PET-OMAD-S (machine-learned potential) run on wurtzite gallium monoarsenide (P6_3mc) finished: S-wave velocity of the polycrystalline material = 2.636 km/s, Debye temperature from elastic wave velocities = 308.1 K; vs experiment: GaAs (F-43m): transverse speed of sound = 3.35 km/s (single crystal, 300 K, piezoelectrically active shear mode), Debye temperature = 350 K